DFT results

PBEsol gives CoNbGe (0 0 1) [Pnma, No. 62] (10.6 Å thin film) a work function φ of 4.14 eV. PBEsol predicts that Ta4Nb4Cr12Co3Ni [C2/m] has a formation energy from the elements of -0.10 eV per atom. PBEsol predicts that PdMgSrGe2 [I-4m2, No. 119] has a second-order elastic constant C33 of 140.2 GPa, a second-order elastic constant C44 of 49.55 GPa, an isotropic Poisson ratio (VRH) of 0.253, a longitudinal sound speed in the polycrystalline material of 4.680 km s⁻¹, a transverse elastic wave velocity in the polycrystal of 2.690 km s⁻¹ and a ΘD (elastic) of 326.0 K. rVV10 predicts that a 2D form of Mo3S2SeTe3 [Cm, No. 8] (1 layer thick) (remark: doubtful) has an E_vac − E_CBM of 4.31 eV. r2SCAN gives a neutral V vacancy in Hf3TiVN5 [R3m] (40-atom cell) a density of states within about 0.4 eV of the Fermi energy of 0.378 states/eV per atom. r²SCAN+SOC predicts that Cu3AsS4 [P-43m, No. 215] has a density of states within about 0.4 eV of the Fermi energy of 0.358 states/eV per atom. HISS predicts that PdRb2F3Br (1 1 0) [Amm2, No. 38] (9.0 Å thin film) (remark: doubtful: the cells may differ in a second way, such as a distortion that only some of them made, so their differences needn't come from the stated change) has an E_vac − E_CBM of 2.39 eV. r²SCAN+rVV10 predicts that TiSnO3 [P2_1/m, No. 11] (remark: doubtful) has a me* of 3.04 m0. r²SCAN+D4 gives the neutral V_La defect in LaBaNO [Pmc2_1, No. 26] (simulation box of 32 atoms) a theoretical largest eigenvalue gap in the neighborhood of the Fermi level of 0.901 eV and a theoretical ε(lowest unoccupied) − ε(highest occupied) of 0.000 eV. LDA gives WNbTe4 [P-3m1, No. 164] (remark: doubtful: a reported test of magnetic order or of stability may not show what is said of it) a density of states within about 0.4 eV of the Fermi energy of 0.493 states/eV per atom. LDA predicts that HgNa2K2As2 (11-20) [R-3m, No. 166] (10.6 Å thin film) has a valence band maximum below the vacuum level of 3.40 eV. PBEsol predicts that Sn3PdPt2La2Ca (1 1 0) [Amm2, No. 38] (7.9 Å thin film) has a specific surface energy of 1.24 J/m2.